DFT results

PBE run on V2In2O3S3 (C2), under biaxial strain of +1.6% in the (001) plane finished: net magnetic moment μ = 0.39 μB/atom
WC run on diamond cubic Sn finished: average DOS within approximately ±0.2 eV of the Fermi level = 0.078 states/eV per atom
HSE06@PBE run on SnZrHfO6 (P3m1), at 2.5 GPa finished: calculated Eg = 3.96 eV
SevenNet-l3i5 (machine-learned potential) run on OsK2Cl5Br (I4mm), under biaxial strain of +3% in the (001) plane finished: E(ε) − E(0) = 1.732 meV per atom, average in-plane stress (tensile positive) = 0.324 GPa
HSE06@PBE run on ZnCdMg2O4 (Pm) finished: calculated minimum direct band gap = 2.674 eV
PET-OMAD-S (machine-learned potential) run on MgZnTe2 (P-4m2), +0.8% biaxial strain in the (110) plane finished: volume = 30.8 Å³/atom
PBEsol run on Sn8AuNi (C222), under biaxial strain of +3% in the (001) plane finished: largest Au–ligand distance in the first coordination shell = 2.927 angstrom, strain along the (001) plane normal = -2.240 %
PBE run on Ni3Pt3FePd (P-4m2) finished: formation energy from the elements = -0.12 eV atom⁻¹